Simulation summary

optB88-vdW//r²SCAN+rVV10 predicts that the reaction O-[C8H11O2Si]* + Ru(EtCp)2 → O-Ru(EtCp)* + [C8H11O2Si]EtCp (Ru(EtCp)2 = bis(ethylcyclopentadienyl)ruthenium) at a full inhibitor layer of trimethoxy(phenyl)silane (bound by SiPh(OMe)3 + H* → SiC8H11O2* + CH4O; 2.1 per nm²) on a-SiO$_{2}$ with an OH site density of 4.1 sites/nm² (cell footprint 1.45 nm²) (remark: not checked against measurements; a higher saddle may lie on the way; from a constrained structure, not a true saddle; one patch of a glass that a learned potential made; the slab has a lower form) has an apparent barrier (transition state vs. separated reactants) of 2.79 eV and an energy barrier with respect to the adsorbed state of 3.76 eV. scalar-relativistic ωB97M-V predicts that an isolated neutral Sr–Mo atom pair (most stable electronic state found, E = 0 for the dissociated atoms) (remark: not checked against measurements) has a pair potential V(r) at r = 2.4 Å of 1.047 eV, a pair potential V(r) at r = 2.6 Å of 0.449 eV, a pair potential V(r) at r = 2.8 Å of -0.065 eV and a pair potential V(r) at r = 3 Å of -0.337 eV. DFT-PBEsol gives Li on Si's site in 4H-SiC [P63mc] (4H polytype, quasi-cubic (k) Si site, charge -3) a Li self-force constant along the softest principal axis of 6.3 eV/Å², an on-site IFC of Li (intermediate axis) of 7.2 eV/Å² and an on-site force constant of Li along the stiffest direction of 7.2 eV/Å². RPBE on r²SCAN+rVV10 geometries predicts that a shorted capacitor of polar (Pca21) ZrO2 (001) between Mo(110) electrodes (8 cation planes thick, bcc Mo strained to fit the film, abrupt single-domain model, polarization counted from cubic fluorite) (remark: the same calculation in HSE06 missed its lab check) has an electron barrier Φ$_{e}$ at the interface with negative bound polarization charge of 1.30 eV, an E$_{C}$ − E$_{F}$ at the interface that the polarisation points towards of 1.11 eV, a hole barrier Φ$_{h}$ at the interface with negative bound polarization charge of 2.65 eV and a depth of the valence-band maximum below the electrode Fermi level (P toward the interface) of 2.84 eV. r²SCAN+rVV10 predicts that 1L-Ga$_{2}$Se$_{3}$ (α-In$_{2}$Se$_{3}$ type) (at -1% biaxial strain, uniform polarization reversal at fixed lattice, at the transition state) (remark: not checked against measurements) has a closest Ga–Se contact around 4-coordinate Ga of 2.31 angstrom, a maximum Ga–Se bond length for Ga with coordination number 4 of 2.47 angstrom, a closest Ga–Se contact around 6-coordinate Ga of 2.36 angstrom and a maximum Ga–Se bond length for Ga with coordination number 6 of 3.30 angstrom. a collision-limit estimate on CCSD(T)//PBE0-D3(BJ) gives the gas-phase reaction Si(OiPr)4 → Si(OiPr)3 + OiPr (remark: not checked against measurements) a log₁₀ of the upper-bound high-pressure-limit rate coefficient in s⁻¹ at 200 °C of -38.3, a log₁₀ of the upper-bound high-pressure-limit rate coefficient in s⁻¹ at 300 °C of -27.9 and a log₁₀ of the upper-bound high-pressure-limit rate coefficient in s⁻¹ at 400 °C of -20.5. harmonic transition-state theory on optB88-vdW//rev-vdW-DF2 gives SiI$_{2}$N(C(CH$_{3}$)(NCH(CH$_{3}$)$_{2}$))(CH(CH$_{3}$)$_{2}$)* → iPr-amd* + SiI$_{2}$* on the Co/Si-terminated CoSi(100) surface (iPr-amd: N,N'-diisopropylacetamidinate) (remark: the same calculation in rev-vdW-DF2 missed its lab check on barriers; the barrier may be too low, as DFT didn't follow the whole path) a log10 of the forward rate constant in s⁻¹ at 200 °C of 9.8, a log10 of the forward rate constant in s⁻¹ at 300 °C of 10.4, a log10 of the forward rate constant in s⁻¹ at 400 °C of 10.8 and a log10(k$_{rev}$/s⁻¹) at 300 °C, per site at unit coverages of 0.2. DFT-PBEsol predicts that wurtzite GaN with Sc on 20.8% of the cation sites (stress-free, one quasi-random Ga38Sc10N48 cell) (remark: the same calculation in HSE06 missed its lab check) has a calculated E$_{g}$ (counting any defect levels) of 2.4 eV. DD-PBE0 on HSE06 geometries gives a complex of tin replacing indium and a zinc vacancy defect in IGZO [#10] (Ga and Zn ordered in rows, charge 0, spin 1/2, on the In site with 6 O at a mean 2.19 Å, about C1 symmetry, nucleus: Ga with 4 O at 1.82 to 1.89 Å, 2.41 Å from the atom with the most spin) (remark: this charge is never the stable one) a ⁶⁹Ga quadrupole coupling constant of -19.5 MHz and a net unpaired spin inside the atomic Voronoi polyhedron of -0.005 electrons. HSE06 on r²SCAN+rVV10 geometries gives Pca2₁ ZrO$_{2}$ with 6.25% Ge on the cation sites (mechanically free, single SQS configuration Zr$_{30}$Ge$_{2}$O$_{64}$, uniform polarization flip, spacer layers turn polar and polar layers turn into spacers) a calculated E$_{g}$ (at the transition state) of 5.7 eV. optB88-vdW//rev-vdW-DF2 predicts that the reaction Rh(cod)(Cp)* → Rh(cyclo[CCH2CH2CHCHCH2CH2CH])(Cp)* + H* on Rh(211) (cod: 1,5-cyclooctadiene) (remark: this method puts whole depositions too far uphill) has a surface reaction energy ΔE, each adsorbate in its own cell of -1.51 eV. one-shot HSE06 on r²SCAN+rVV10 orbitals and geometries predicts that a free-standing (101) slab of tetragonal (P42/nmc) HfO$_{2}$ with 5 cation layers (2 O removed from each face of the 45 Å² slab cell with 2 F added for each one, indexed using cell edges of 3.6, 3.6 and 5.2 Å) (remark: not checked against measurements) has an energy of the parent bulk crystal relative to the bulk monoclinic (P21/c) phase of 155.5 meV per cation. binary-encounter-Bethe (BEB) theory on Hartree-Fock orbitals with an ωB97M-V threshold gives gaseous Se(NH2)2 (name: diamidoselenium) (remark: not checked against measurements) a ⟨σ$_{ion}$ v⟩ for Maxwellian electrons at kT_e = 2 eV of 4.2e-16 m³/s, a ⟨σ$_{ion}$ v⟩ for Maxwellian electrons at kT_e = 3 eV of 2.8e-15 m³/s, a ⟨σ$_{ion}$ v⟩ for Maxwellian electrons at kT_e = 5 eV of 1.5e-14 m³/s and a ⟨σ$_{ion}$ v⟩ for Maxwellian electrons at kT_e = 10 eV of 7e-14 m³/s. ωB97M-V//ωB97X-D3(BJ) gives the gas-phase dissociative ionization e⁻ + C2HF3 → CF2=CH⁺ + F + 2 e⁻ (parent molecule: trifluoroethylene) (remark: a ground state's spin is unsure) a 0 K thermochemical threshold energy of 15.29 eV. harmonic transition-state theory on optB88-vdW//rev-vdW-DF2 gives PF$_{3}$(ads) → PF$_{2}$(ads) + F(ads) on the Co(0001) surface (remark: the same calculation in rev-vdW-DF2 missed its lab check on barriers) a log10 of the forward rate constant in s⁻¹ at 200 °C of 2.0, a log10 of the forward rate constant in s⁻¹ at 300 °C of 3.9, a log10 of the forward rate constant in s⁻¹ at 400 °C of 5.2, a log10(k$_{rev}$/s⁻¹) at 300 °C, per site at unit coverages of 4.2 and a log10 of the reactive sticking coefficient at 300 °C of -0.4. optB88-vdW//r²SCAN+rVV10 predicts that the reaction Ru(dmbd)(CO)3 → Ru(dmbd)(CO)2* + CO (Ru(dmbd)(CO)3 = tricarbonyl(2,3-dimethylbutadiene)ruthenium) at a full inhibitor layer of acetic acid (bound by AcOH + NH2* → C2H3O2* + NH3; 4.3 per nm²), less one molecule per cell, on a-Si$_{3}$N$_{4}$ surface bearing 4.3 NH$_{2}$ groups and 4.3 NH groups per nm² (cell footprint 1.16 nm²) (remark: not checked against measurements; its edge-sharing tetrahedra may be unusually reactive; one patch of a glass that a learned potential made; the slab has a lower form) has a reaction energy before product desorption, relative to the separated reactants of 0.21 eV. scalar-relativistic CCSD(T) gives an isolated neutral H–C atom pair (lowest-energy state found, zero impact parameter, as a function of c.m. collision energy) (remark: not checked against measurements) a closest-approach distance at 1000 eV of 0.0628 angstrom. scalar-relativistic LDA predicts that an isolated pair of neutral S and Cs atoms (lowest electronic state found, relative to the separate atoms) (remark: not checked against measurements) has a pair potential V(r) at r = 1.2 Å of 77.12 eV, a pair potential V(r) at r = 1.3 Å of 51.29 eV, a pair potential V(r) at r = 1.4 Å of 33.56 eV, a pair potential V(r) at r = 1.5 Å of 21.69 eV, a pair potential V(r) at r = 1.6 Å of 13.80 eV and a pair potential V(r) at r = 1.8 Å of 4.743 eV. r²SCAN+rVV10 gives tetragonal-phase (P4mm) BaTiO$_{3}$(001) with SrO-terminated SrRuO$_{3}$(001) top and bottom contacts shorted together (17 cation planes thick, ending in TiO2, at -3% biaxial strain, cubic perovskite SrRuO3 strained to fit the film, abrupt single-domain model, at the interface that the polarization points toward) (remark: not checked against measurements) a N$_{contacts}$/A for Ti(film)–Sr(electrode) of 27.0 per nm², a d$_{min}$(Ti_film–Sr_electrode) of 3.36 angstrom, an average contact length d$_{avg}$ from titanium in the film to strontium in the electrode of 3.36 angstrom, a N$_{contacts}$/A for Ba(film)–Sr(electrode) of 6.8 per nm², a d$_{min}$(Ba_film–Sr_electrode) of 4.14 angstrom and an average contact length d$_{avg}$ from barium in the film to strontium in the electrode of 4.14 angstrom. r²SCAN+rVV10 on r²SCAN geometries gives interstitial Mo in amorphous SiO$_{2}$ (q = +1, E$_{F}$ = E$_{g}$/2 above the VBM, average of the lowest-energy sites of all cells) (remark: not checked against measurements; a learned potential made the glass) a solution energy with bulk molybdenum as the reference state of 4.12 eV and a dissolution energy with respect to a free Mo atom of -1.87 eV. ωB97X-D3(BJ) predicts that gaseous GeO(OH)⁺ (singlet, cation of: hydroxooxogermanium) has a Hirshfeld partial charge on germanium of 1.11 e, a Hirshfeld charge q of the O atom bonded only to the central Ge of -0.21 e and a Hirshfeld charge on the hydroxyl group of 0.10 e. binary-encounter-Bethe (BEB) theory on Hartree-Fock orbitals with an ωB97M-V threshold gives gaseous FeCpH(CO) (name: carbonyl(cyclopentadienyl)hydridoiron) (remark: not checked against measurements; Hartree-Fock's electronic state may differ from DFT's) a peak total electron-impact ionisation cross-section of 16.0 Å² and an electron energy E$_{max}$ at peak ionization cross section of 84 eV. hybrid DFT (HSE06) gives PdMgCa [#62] (r2SCAN-optimized geometry with lattice parameters b < a < c) a ballistic conductance per unit area across the (111) plane of 0.507 ×10¹⁵ S/m². r²SCAN+rVV10 predicts that the reaction HfCl4 → HfCl3* + Cl* (dissociative adsorption) on unpassivated Pt(111) surface (cell cross-section 1.07 nm² parallel to the surface) (remark: its electronic state is in doubt) has a Bader atomic charge Q(Pt) of the reacting atom in the transition-state structure of 0.04 e, a Bader atomic charge Q(Hf) of the reacting atom in the transition-state structure of 2.29 e and a Bader atomic charge Q(Cl) of the reacting atom in the transition-state structure of -0.38 e.